Calculated properties

chlorine-terminated silicon (100) in the 2×1 reconstruction (one Cl at each end of every dimer), one impact of a neutral 25 eV Cl atom, incident along the surface normal, on a trajectory passing 1.91 Å from the Si atom 1.2 Å below the top and 0.14 Å from the Si atom 2.5 Å below the top, substrate at 0 K, depth measured down from the topmost host atom, negative above it | r2SCAN molecular dynamics (remark: one trajectory, not a mean) | projectile d_NN (t = 545.4 fs): 2.12 Å
the gas-phase dissociative ionization e⁻ + CrO2Et2 → CrO2Et⁺ + C2H5 + 2 e⁻ | r2SCAN-D4//ωB97X-D3(BJ) (remark: not checked against measurements) | thermochemical threshold E_th(0 K): 10.85 eV
N₂ on chd-precovered Ru(0001) (1.9 chd/nm²), 1.59 nm² cell, chd: 1,3-cyclohexadiene | RPBE//rev-vdW-DF2 (remark: the same calculation in rev-vdW-DF2 missed its lab check on clean surfaces; the clean surface's cell may differ in width) | ΔE_ads relative to the clean surface (positive = weaker adsorption): 0.12 eV
interstitial H in amorphous In2O3 (in cells of 150 atoms), 150-atom sample no. 2, Fermi level at the conduction band minimum, against ½H2 | DD-PBE0 (remark: a learned potential made the glass; not checked against measurements) | formation energy of the energetically most favourable site, charge +1: -1.57 eV | defect formation energy at the lowest-energy site (q = -1, only the hydride counted for q = -1): 0.92 eV | formation energy of a hydroxyl with two nearby trapped electrons at the most stable site in charge state -1: 0.67 eV
hydroxylated α-Al₂O₃(0001) slab carrying 15.3 bridging OH groups per square nanometer of surface, Ga atom (in Cl5Ga2; bonded to 3 Cl, and to 3 O of the surface) of the adsorbed product of the step O-H* + Ga2Cl6 → O-Ga2Cl5* + HCl, at a coverage of 0.73/nm² | HSE06 ΔSCF on r2SCAN+rVV10 geometries (remark: its lab check passed, but had no case like this; its calibration, in a metal, may not carry over; the product may have lower forms) | Ga 2p3/2 core-level binding energy (CLBE, from the surface's pre-adsorption vacuum level, aligned to one measured peak): 1122.46 eV
freestanding (001)-oriented tetragonal HfO₂ (P42/nmc) thin film with a thickness of 6 cation layers, Miller indices referred to a 3.6 × 3.6 × 5.2 Å cell, under +3% biaxial strain, clean surfaces | HSE06 on r2SCAN+rVV10 geometries (remark: not checked against measurements; it may have no barrier to the lower form; only metastable; the k-mesh can miss a band edge) | E_vac − E_CBM(bulk) averaged over both faces: 2.69 eV
amorphous In-Ga-Zn oxide (In:Ga:Zn = 1:3:6), O atom (bonded to 2 Ga and 1 Zn; 2.75 Å from the defect) at interstitial H (charge +1; as a hydroxyl; nearest metals Ga at 2.4 Å, Ga at 2.5 Å, Zn at 2.8 Å, In at 3.4 Å and Zn at 3.5 Å) | r2SCAN (remark: such values missed their lab check; a learned potential made the glass) | electric quadrupole coupling constant C_Q of the O-17 nucleus: 5.13 MHz | asymmetry parameter η of the electric field gradient tensor: 0.83
amorphous GaZnO_x (Ga/Zn = 1/5), Zn atom (with a share of the trapped electrons; neighbours O at 1.99, 2.03 and 2.13 Å; nearest metal Ga at 2.47 Å; 2.48 Å from the defect) at interstitial H (charge -1; as a hydroxyl; nearest metals Zn at 2.4 Å, Ga at 2.4 Å, Zn at 2.5 Å, Zn at 2.7 Å and Zn at 2.7 Å) | r2SCAN (remark: such values missed their lab check; a learned potential made the glass; metals trap two of the electrons, and in HSE06 such forms are almost never as stable as charge +1; includes a lasting rearrangement of the glass) | electric quadrupole interaction constant C_Q(⁶⁷Zn): -21.4 MHz | asymmetry parameter η of the electric field gradient tensor: 0.53
α-cristobalite SiO2(101) with 4.9 single silanols per nm², surface O atom (bonded to Si, and to Sb of the adsorbate; 0.4 Å below the adsorbate-free surface's top heavy atom) beside the adsorbed product of the step O-H* + SbBr3 → O-SbBr2* + HBr, coverage 0.61 per nm² | r2SCAN on r2SCAN+rVV10 geometries (remark: the product may have lower forms) | ground-state QTAIM charge of O: -1.47 e
amorphous In-Ga oxide (In:Ga = 2:1), In atom (bonded to 4 O and 1 H; to 6 O without the defect; 2.01 Å from the defect) at an O vacancy with one H 4.4 Å away (charge +1; as H on metal; the missing O was bonded to 1 In and 2 Ga; the metals nearest to the vacant site are Ga at 2.1 Å, Ga at 2.5 Å, In at 2.7 Å, In at 3.1 Å and Ga at 3.2 Å) | r2SCAN (remark: not checked against measurements; a learned potential made the glass; without the cell's charged background, about 0.2 eV higher per unit of positive charge; with the core hole its sign may differ) | initial-state In 1s core-level shift (CLS) from the mean In binding energy in the defect-free film: 0.34 eV | In 1s binding energy shift without final-state effects, relative to the same atom in the absence of the defect: 0.44 eV
amorphous GaZnO_x (Ga/Zn = 1/1), Ga atom (bonded to 5 O; 3.33 Å from the defect) at an O vacancy with one H 2.5 Å away (charge -1; as H on metal; the missing O was bonded to 1 Ga and 2 Zn; the metals nearest to the vacant site are Ga at 1.6 Å, Zn at 1.7 Å, Zn at 2.2 Å, Ga at 2.9 Å and Ga at 3.3 Å) | HSE06 on r2SCAN geometries (remark: such values missed their lab check; a learned potential made the glass; metals trap two of the electrons) | ⁷¹Ga C_Q: -14.3 MHz
β-Si₃N₄(0001) surface with 6.0 NH₂/nm² and 6.0 NH/nm², reaction Si-N-H* + Si2Cl6 → Si-N-Si(SiCl3)Cl2* + HCl (next cycle's ligand exchange; following N-H* + SiCl4 → N-SiCl3* + HCl and then N-SiCl3* + NH3 → N-SiCl2(NH2)* + HCl and then N-SiCl2(NH2)* + NH3 → N-SiCl(NH2)2* + HCl and then N-SiCl(NH2)2* + NH3 → N-Si(NH2)3* + HCl; the grafted Si is bonded to one NH of the surface; SiCl3 = trichlorosilyl), in-plane supercell area of 1.50 nm² | HSE06-D3(BJ)//r2SCAN+rVV10 with a CCSD(T) cluster correction (remark: not checked against measurements) | E(pre-reaction complex) − E(surface) − E(gas-phase reactant): -1.05 eV | reaction energy after byproduct desorption, relative to the separated reactants: -0.52 eV | reaction energy from isolated reactants to adsorbed products (before desorption): -0.84 eV | volatile by-product desorption energy: 0.32 eV
gaseous PtH2(MeCp)(CH3) | ωB97X-D3(BJ) | net dipole moment: 2.11 D
fluorinated hexagonal wurtzite (P6_3mc) ZnO(101̄0) with 11.9 F/nm², ligand transfer F* + B(NMe2)3 → NMe2* + BF(NMe2)2, which hands NMe2 to a top Zn atom (originally bonded to 4 F and 1 O), surface area of 1.34 nm² per cell | r2SCAN+rVV10 (remark: not checked against measurements; its electronic state is in doubt; the surface is metastable, as it has a lower form) | E_ads of the reactant prior to reaction (more negative = stronger binding): -0.94 eV
bare Ir(111), N atom (in C2H6N; bonded to 2 C, and to Ir of the surface) of the adsorbed product of the step Ti(NMe2)3* → Ti(NMe2)2* + NMe2* (earlier: Ti(NMe2)4 dissociates at its bond to NMe2), coverage 0.98 per nm² | RPBE ΔSCF on r2SCAN+rVV10 geometries (remark: not checked against measurements; the product may have lower forms) | N 1s BE shift vs. N bonded to 2 C and Ti in Ti(NMe2)4(g) (adsorbate-free surface WF added): 0.03 eV
In/W co-substituted anatase TiO₂ with 2 In and 1 W on the Ti sublattice per 16 f.u., lowest in energy of the arrangements tried, cell shape and volume relaxed, space group C2, parent anatase cell axes with a ≤ b | LDA (remark: not checked against measurements; the cell is polar, so this may be a frozen ferroelectric's response; includes local shifts around the defects) | ionic polarization P_ion (nominal charges): 1.0 μC/cm2
AlN, Mg–Zn complex (Mg_Al–Zn_Al), charge 0, spin 1, about Cs symmetry, nucleus: Mg with 4 N at 2.00 to 2.06 Å, part of the defect, 2.06 Å from the atom with the most spin | HSE06 (remark: the isotropic part lacks core polarization) | magnesium-25 hyperfine interaction along the principal axis of weakest coupling: 1.38 MHz | principal value of A(²⁵Mg) with the second-largest magnitude: 2.90 MHz | principal value of A(²⁵Mg) with the greatest magnitude: 2.97 MHz
clean GaAs(110), C atom (bonded to 3 H and N; one of 10 alike) of intact adsorbed Ta(NMe2)5, at a coverage of 0.74/nm² | HSE06 ΔSCF on r2SCAN+rVV10 geometries (remark: its lab check passed, but had no case like this) | C 1s core-level binding energy (CLBE, from the surface's pre-adsorption vacuum level, aligned to one measured peak): 290.35 eV
amorphous In-Ga-Zn-O (In:Ga:Zn = 2:3:1), O atom (bonded to 3 In and 1 Zn; 2.94 Å from the defect) at interstitial H (charge -1; as H on metal; nearest metals In at 1.8 Å, In at 2.1 Å, Ga at 2.7 Å, Ga at 2.8 Å and In at 3.2 Å) | r2SCAN (remark: such values missed their lab check; a learned potential made the glass; the structure isn't a minimum in HSE06; usually not the lowest form at this charge; includes a lasting rearrangement of the glass) | electric quadrupole coupling constant C_Q of the O-17 nucleus: -2.82 MHz | asymmetry parameter η of the electric field gradient tensor: 0.07
second transition state in the aqueous cleavage of the Ge-O bond of Ge(OH)3-OSiH3 (a cluster model of SiGe's oxide) by F⁻, 4 further explicit waters, etchant at 1 mol/L, associative path; at this point: Ge-O breaks | B3LYP-D4/C-PCM | germanium–oxygen separation along the bond to the leaving group: 2.724 Å | abs(ν_imag): 92 cm⁻¹
hydroxylated hexagonal La2O3(0001), with 10.0 OH per nm², etch step HCl(g) → Cl (on 2 La) + H (on 1 OH) (HCl splitting its H-Cl bond, starting over La and O), simulation cell of 1.20 nm² | r2SCAN+rVV10 (remark: not checked against measurements; other bonds change too; the surface has many forms, and lower ones may exist; the surface is metastable, as it has a lower form) | energy of the same dissociation relative to the separated reactants, product in its lowest-energy structure found even if bonded otherwise than in the equation: -2.24 eV
BN (P63mc), cleavage on the (10-10) plane, wurtzite structure, cut between atomic planes 1.47 Å apart, with B and N outermost on both sides | r2SCAN | decohesion energy without relaxation at a separation of 1.05 Å beyond the equilibrium interplanar spacing: 6.529 J m-2 | decohesion energy without relaxation at a separation of 1.4 Å beyond the equilibrium interplanar spacing: 7.475 J m-2 | decohesion energy without relaxation at a separation of 1.9 Å beyond the equilibrium interplanar spacing: 8.021 J m-2 | decohesion energy without relaxation at a separation of 2.6 Å beyond the equilibrium interplanar spacing: 8.282 J m-2 | decohesion energy without relaxation at a separation of 3.6 Å beyond the equilibrium interplanar spacing: 8.384 J m-2 | ideal work of separation (rigid, fully separated): 8.400 J m-2
TaSi₂ (P6₂22), interstitial B (Bᵢ) diffusion | r2SCAN+rVV10 on rescaled r2SCAN geometries (remark: not checked against measurements) | E_m (3D diffusion, without ZPE): 2.20 eV | ZPE-corrected 3D migration barrier (ZPE from r2SCAN): 2.18 eV
Ge (Fd3̄m), ordered alloy with bismuth at a site fraction x = 1/16 on the germanium sublattice, Ge₁₅Bi (F4̄3m), uncharged cell, stretched in the [111] direction with all other strains free to relax | r2SCAN (remark: the structure may change to another form before the highest stress; on a k-mesh that may miss the band edges) | theoretical HOMO–LUMO gap under 12.5% tensile strain (zero if the dopant introduces carriers): 0.00 eV | theoretical HOMO–LUMO gap under 15% tensile strain (zero if the dopant introduces carriers): 0.00 eV | theoretical HOMO–LUMO gap under 17.5% tensile strain (zero if the dopant introduces carriers): 0.00 eV | theoretical HOMO–LUMO gap under 18.8% tensile strain (zero if the dopant introduces carriers): 0.00 eV | theoretical HOMO–LUMO gap under 20% tensile strain (zero if the dopant introduces carriers): 0.00 eV